DFT results

crystal & symmetry & case & functional & remark & result \\
\hline
($\bar{1}$11)-oriented monoclinic ZrO$_2$ with a bare surface & - & band of the Hf-O stretch of O bonded to Hf and two Zr (mixed with the skeletal bend at Zr bonded to seven O; one mode per cell) at the reacting site after the step HfCl4 → HfCl3* + Cl*, in-plane cell area of 1.3 nm² & r²SCAN+rVV10 & such values missed their lab check in r2SCAN+rVV10; the product may have lower forms & vibrational frequency in the harmonic approximation 678 cm^-1 \\
Ge(100)-(2×1), with one OH and one H on each dimer, and every OH on the same side of the row & - & band of the antisymmetric Hf-N stretch of N bonded to two C and Hf (mixed with the rock of CH3 bonded to N; symmetric N-C stretch of CH3 bonded to N; one mode per cell) at the reacting site after the step O-H* + Hf(NMe2)4 → O-Hf(NMe2)3* + HNMe2, 1.3 nm² cell & r²SCAN+rVV10 & the product may have lower forms & vibrational frequency in the harmonic approximation 544 cm^-1; harmonic frequency ω of the deuterated analog (D for H) 483 cm^-1 \\
4H-SiC & P6$_3$mc & B$_{Si}$–Ga$_{Si}$, 4H polytype, charge -1, C1 symmetry, local vibrational mode: the 2nd highest of 3, in a phonon gap & RPBE at r²SCAN's lattice & its lab check passed, but had no case like this & harmonic wavenumber for a supercell of 96 lattice sites with single-k-point sampling 700 cm^-1 \\
bare (110)-oriented Mo & - & band of the Al-C stretch of CH3 bonded to Al and Mo (mixed with the Mo-C stretch of CH3 bonded to Al and Mo; one mode per cell) at the reacting site after the step AlHMe2 → AlMe2* + H*, in-plane cell area of 1.1 nm² & r²SCAN+rVV10 & such values missed their lab check in r2SCAN+rVV10; the product may have lower forms & vibrational frequency in the harmonic approximation 467 cm^-1; harmonic frequency ω of the deuterated analog (D for H) 440 cm^-1 \\